Calculated properties

| compound | space group | system | functional | E_bind (positive if bound) for Mg_Hf[0] + Sn_Hf[0] ⇌ (Mg_Hf–Sn_Hf)[0] [eV] | E_bind (positive if bound) for Mg_Hf[2-] + Sn_Hf[0] ⇌ (Mg_Hf–Sn_Hf)[2-] [eV] | E_bind (positive if bound) for Mg_Hf[2-] + Sn_Hf[2-] ⇌ (Mg_Hf–Sn_Hf)[4-] [eV] |
|---|---|---|---|---|---|---|
| monoclinic HfO2 | P2_1/c | Sn_Hf–Mg_Hf center | DFT (r2SCAN) | 0.26 | 0.06 | -0.43 |